DFT results

At the SCAN+rVV10 level, Cs2ZnF4 (space group I4/mmm) shows a formation energy of -2.89 eV per atom.

According to HSE06+D3(BJ), Sn2ZrSe6 (space group R-3) has a formation energy of -0.73 eV per atom.

At the rVV10 level, Ca2TeI2 (space group R-3m) shows a formation energy of -1.87 eV per atom.

According to DFT (PBEsol), AgBiO2 (space group R-3m) has a formation energy of -0.73 eV per atom.

At the r2SCAN+rVV10 level, VTi2SiC4 (space group P3m1) shows a formation energy of -0.21 eV per atom.

According to r2SCAN+rVV10, ZnInAlSe2S2 (space group C2) has a formation energy of -0.96 eV per atom.

At the r2SCAN+rVV10 level, Na2PbGeTe4 (space group I-42m) shows a formation energy of -0.56 eV per atom.

At the PET-OMat-S (machine-learned potential) level, Mg2NiAu (space group Fm-3m) shows a formation energy of -0.37 eV per atom.

At the MACE-MPA-0 (machine-learned potential) level, Mg2Sn4Te2SSe3 (space group Cm) shows a formation energy of -0.59 eV per atom.

According to DFT (LDA), LaAlPb (space group I41md) has a formation energy of -0.38 eV per atom.

At the hybrid DFT (HSE06) level, NaSr2LaTe4 (space group P2/m) shows a formation energy of -1.76 eV per atom.

According to hybrid DFT (HSE06), RbBr2 (space group C2/m) has a formation energy of -1.33 eV per atom.

According to hybrid DFT (HSE06), ordered Sn3.5Si2.5C (space group R3m) has a formation energy of 0.60 eV per atom.

At the hybrid DFT (HSE06) level, Ba2SrIn (space group P4mm) shows a formation energy of -0.23 eV per atom.

At the DFT (r2SCAN) level, CdHfO3 (space group Cmcm) shows a formation energy of -2.67 eV per atom.

At the DFT (PBEsol) level, LiInGeF6 (space group P312) shows a formation energy of -2.45 eV per atom.

According to RPA@r2SCAN, ordered Mg0.5Zn0.5KH2F (space group I4/mmm) has a formation energy of -1.21 eV per atom.

At the MS-B86bl level, ScRhPt2 (space group P4/mmm) shows a formation energy of -0.95 eV per atom.

According to DFT (r2SCAN), Pd4Au4Ge (space group I4/mmm) has a formation energy of -0.11 eV per atom.

According to r2SCAN+D3(BJ), HfSnTe4 (space group P3m1) has a formation energy of -0.55 eV per atom.

According to r2SCAN+SOC, ordered Hg0.25Zn0.75S0.5Te0.5 (space group R3m) (remark: doubtful: it includes the strain energy of another functional's geometry) has a formation energy of -0.57 eV per atom.

At the hybrid DFT (HSE06) level, Ga6SbAs5 (space group Cm) shows a formation energy of -0.27 eV per atom.

According to hybrid DFT (HSE06), ordered Sr0.5Ca0.5Se2 (space group P2/c) has a formation energy of -1.41 eV per atom.

At the DFT (PBEsol) level, BeCd3Te4 (space group P-43m) shows a formation energy of -0.35 eV per atom.